First-principles data

crystal  space group  system  method  remark  result
gas-phase reaction AsH2(tBu) + H2O → AsH2(OH) + isobutane  -  -  ωB97M(2)//PBE0-D3(BJ)  not checked against measurements  enthalpy of reaction at 298 K 8.1 kJ mol⁻¹
F on O's site in amorphous In-Ga-Zn oxide (In:Ga:Zn = 1:3:6)  -  at an O site originally bonded to Zn at 1.97 Å, Zn at 1.97 Å, Zn at 1.98 Å, Zn at 2.07 Å  HISS  a learned potential made the glass; not checked against measurements; one site in one model  reaction energy ΔE for V_O (charge 0) + ½F2 → filled site (charge +1) with E_F at the conduction band minimum (negative if favourable) -4.51 eV; reaction energy ΔE for V_O (charge +2) + ½F2 → filled site (charge +1) with E_F at the conduction band minimum (negative if favourable) -5.57 eV
bare (111) face of platinum  -  reaction Ru(tmm)(CO)3 → Ru(tmm)(CO)2* + CO* (Ru(tmm)(CO)3 = tricarbonyl(trimethylenemethane)ruthenium) at a full inhibitor layer of ethanol (bound by EtOH → C2H5O* + ½ H2; 4.2 per nm²), less one molecule per cell,, 1.67 nm² cell, gas at 10 Pa  transition-state theory on optB88-vdW//r2SCAN+rVV10  not checked against measurements; from a constrained structure, not a true saddle; the top may be a constrained point on the way into the layer; with estimated vibrations  base-10 logarithm of the unimolecular rate constant from the adsorbed state in s⁻¹ at 250 °C 2.0
gallium monoarsenide (GaAs)  -  chlorine substituting for arsenic (Cl_As), charge +1, spin 1/2, about C3v symmetry, nucleus: As with 4 Ga at 2.44 to 2.45 Å, 10.19 Å from the atom with the most spin, mean of 3 alike  HSE06 hybrid DFT  this charge is never the stable one; the isotropic part lacks core polarization; in a test radical the isotropic part was over 25% off the all-electron value  isotropic part of the ⁷⁵As hyperfine interaction 12.0 MHz; axial hyperfine interaction parameter b for ⁷⁵As (where A∥ = a + 2b) 0.25 MHz
monoclinic indium gallium zinc oxide (InGaZnO4)  P2/m  nitrogen substituting for oxygen (N_O), with its cations ordered, on the O site with 2 Ga + 2 Zn neighbours at a mean 1.99 Å, net spin 1 μB at charge +2 and 2 μB at charge +1, in a metastable form at charge +1  HISS  one charge is never the lowest (negative U); from an extrapolated curve; such values missed their lab check  E_rel (q = +1, from the q = +2 geometry) 0.94 eV; mean number of phonons emitted (Huang–Rhys factor) on relaxing in charge state +1 from the charge +2 geometry 36
zinc monoxide (ZnO)  -  phosphorus at an interstitial site (P_i), with the pure elements as reservoirs  HSE06 hybrid DFT  a lower state may be missing; the guest may have taken a host atom's site; not checked against measurements  formation energy in the +4 charge state with the Fermi level at the valence band maximum -5.10 eV
dissociation of an isolated GeClBr molecule into GeBr and Cl⁻ upon capture of a free electron  -  -  B2GP-PLYP-D3(BJ)//ωB97X-D3(BJ)  not checked against measurements  thermodynamic threshold (T = 0 K) 0.48 eV
initially clean cubic TaN(100) after adsorption of 15.6 O atoms per nm²  -  0.77 nm² cell  r2SCAN+rVV10  a rebuilt layer, which a real surface needn't reach; r2SCAN+rVV10's magnetism here may be an artefact; the slab may be too thin; the starting surface has a lower form  mean net atomic charge (Bader) of added O with 3 Ta neighbours -1.19 e; mean O-Ta bond distance for added O coordinated to 3 Ta 2.053 Å
neutral Ne atom interacting with a neutral Br atom in vacuum  -  lowest electronic state found, spin-unrestricted  scalar-relativistic r2SCAN  -  number of spin-up minus spin-down electrons with the atoms 2.8 Å apart 1
amorphous In2O3  -  In atom (bonded to 6 O; 3.83 Å from the defect) at interstitial H (charge -1; as H on metal; nearest metals In at 1.9 Å, In at 1.9 Å, In at 2.7 Å, In at 2.7 Å and In at 3.4 Å)  r2SCAN meta-GGA  not checked against measurements; a learned potential made the glass; usually not the lowest form at this charge; includes a lasting rearrangement of the glass; without the cell's charged background, about 0.2 eV higher per unit of positive charge; with the core hole its sign may differ  initial-state indium 1s core-electron binding energy minus its mean value in the film without defects 0.20 eV; In 1s BE shift (initial state only, same atom, defective minus pristine) 0.16 eV
SiH2Cl2 adsorbate on a clean TiSi2(001) substrate (C54 phase)  -  coverage 0.64 per nm², reacted: split into SiH2 (on Si and Ti) and 2 × Cl (on Ti), 2 Si-Cl bonds opened  rev-vdW-DF2  not checked against measurements; the thin slab distorts; the surface is metastable, as it has a lower form; other products may be lower  reactive adsorption energy E_ads vs. gas-phase adsorbate (more negative = stronger binding) -3.21 eV
P21/c-ZrO2  -  clamped to the polar phase's (101) plane at -2% biaxial strain, in its own lowest orientation  r2SCAN meta-GGA  not checked against measurements; the monoclinic phase is strongly distorted  direction-averaged clamped-strain static permittivity 29.3; static permittivity normal to the film (at fixed strain, with its long axis at about 45° to the film's normal, its twofold axis in the film's plane and the normal within its acute angle) 24.5; orientationally averaged ε_∞ 4.84; lowest principal low-frequency permittivity at constant strain, electronic plus ionic 17.5; intermediate principal clamped static permittivity ε^S 25.5; largest principal static dielectric constant at fixed strain 44.8
HCl adsorbed on (112)-oriented, Si-terminated tetragonal MoSi2 after predeposition of 4.8 Si atoms per nm²  -  1.24 nm² cell  r2SCAN+rVV10//rev-vdW-DF2  the same calculation in rev-vdW-DF2 missed its lab check on clean surfaces  ΔE_ads (negative for stable adsorption) -0.36 eV; adsorption energy relative to that on the clean surface (positive = destabilized) -0.07 eV
C in place of one Al atom 1.1 Å below the Al-terminated Al3Ta(110) surface  -  C relaxes off the site  BEEF-vdW on rescaled rev-vdW-DF2 geometries  the same calculation in rev-vdW-DF2 missed its lab check on pure metals  substitutional defect formation energy (μ_C from gaseous CH4 minus 2 H2, μ_Al from bulk solid Al) 3.77 eV; ΔE_seg (this site minus the equivalent site at 4.0 Å depth) 0.40 eV
Au2InGa2  P63/mmc  r2SCAN structure  LAK  -  product of bulk resistivity and electron mean free path for current along a, with constant mean free path 10.5 ×10⁻¹⁶ Ω m²; c-axis ρ₀λ figure of merit in the constant-mean-free-path approximation 20.4 ×10⁻¹⁶ Ω m²; ρλ (constant λ, from direction-averaged σ) 12.5 ×10⁻¹⁶ Ω m²
amorphous mixed oxide of indium, gallium and zinc in the atomic proportions 2:3:1  -  O atom (bonded to 1 In and 2 Ga; 3.36 Å from the defect) at interstitial H (charge -1; as a hydroxyl; nearest metals Ga at 2.5 Å, In at 2.5 Å, Ga at 2.6 Å, Ga at 3.0 Å and Ga at 3.0 Å)  LAK on r2SCAN geometries  such values missed their lab check; a learned potential made the glass; it may ionize in a larger cell; metals trap two of the electrons, and in HSE06 such forms are almost never as stable as charge +1  ¹⁷O quadrupolar coupling constant C_Q 5.46 MHz
SiO2 (amorphous, densified)  -  one He atom, at one cell's lowest site, centred 3.02 Å from the nearest atom of the undisturbed glass, closest contact He to O 3.03 Å  r2SCAN+rVV10  not checked against measurements; the glass is a bond-switching model  E(host + dissolved gas) − E(host) − E(free gas) -0.05 eV; ZPE correction to E_sol 0.02 eV
Si0.5Ge0.5(100)-2×1 capped with one H per dimer atom  -  etch step (*Ge)2SiF2 + HF(g) + H2O(g) → (*Ge)SiF3 + *GeH + H2O(g) (HF breaking the Si-Ge back bond, with H2O as the proton's relay; once the site has reacted with 1 HF), at a site where one Si atom starts bonded to F at 1.60, F at 1.60, Ge at 2.37, Ge at 2.37 Å, 1.22 nm² cell  ωB97M-V//r2SCAN+rVV10  r2SCAN+rVV10 missed its lab check on barriers; a higher saddle may lie on the way; one random arrangement of the alloy; the saddle covers only a later part of the step; the saddle covers only part of the step  activation energy of the reverse reaction, measured from the adsorbed products 1.74 eV
amorphous mixed oxide of indium, gallium and zinc in the atomic proportions 3:2:1  -  Ga atom (bonded to 4 O; 2.40 Å from the defect) at interstitial H (charge +1; as a hydroxyl; nearest metals Ga at 2.4 Å, Ga at 2.7 Å, In at 2.8 Å, Ga at 3.1 Å and Ga at 3.4 Å)  LAK on r2SCAN geometries  such values missed their lab check; a learned potential made the glass; the sign means little, as η is near 1  ⁷¹Ga quadrupole coupling constant (C_Q) -19.8 MHz
reaction MoO(acac)2* → MoO(acac)* + acac* on Mo(321)  -  acac: acetylacetonate  rev-vdW-DF2  this method missed its lab check  reaction barrier measured from the adsorbed reactant 0.71 eV
amorphous In-Ga-Zn oxide (In:Ga:Zn = 5:1:3)  -  Zn atom (with a share of the trapped electrons; neighbours O at 1.89, 2.01 and 2.03 Å; nearest metal In at 2.64 Å; 3.81 Å from the defect) at interstitial H (charge -1; as a hydroxyl; nearest metals Ga at 2.4 Å, Ga at 2.5 Å, In at 2.6 Å, Zn at 3.0 Å and In at 3.1 Å)  HSE06 ΔSCF on r2SCAN geometries  not checked against measurements; a learned potential made the glass; it may ionize in a larger cell; metals trap two of the electrons, and in HSE06 such forms are almost never as stable as charge +1; includes a lasting rearrangement of the glass; without the cell's charged background, about 0.2 eV higher per unit of positive charge  XPS chemical shift ΔE_b of the Zn 2p level relative to its mean in the defect-free film -0.16 eV
dissociative (e,2e) ionization of gas-phase ZnCl2(PH3) to PH3⁺ and neutral ZnCl2  -  -  ωB97M-V//ωB97X-D3(BJ)  not checked against measurements  thermodynamic threshold (T = 0 K) 10.22 eV
cubic trimolybdenum silicide (Mo3Si)  Pm-3n  germanium substituting for molybdenum (Ge_Mo)  DFT (PBEsol)  not checked against measurements  defect formation energy relative to the lowest-energy Ge site at the Mo-rich limit where a native defect becomes spontaneous 3.80 eV; defect formation energy relative to the lowest-energy Ge site at the Si-rich limit where a native defect becomes spontaneous 0.08 eV; defect formation energy relative to the lowest-energy Ge site, with chemical potentials halfway between their extremes 1.94 eV
anatase (titanium(IV) oxide)  -  sodium substituting for titanium (Na_Ti)  HSE06 hybrid DFT  this charge state isn't settled  nearest-neighbor Na-O distance (charge state +3) 2.01 Å; distance of the Na atom from the lattice site, charge +3 0.52 Å; nearest-neighbor Na-O distance (charge state +2) 1.95 Å; distance of the Na atom from the lattice site, charge +2 0.91 Å; nearest-neighbor Na-O distance (charge state 0) 2.02 Å; distance of the Na atom from the lattice site, charge 0 0.18 Å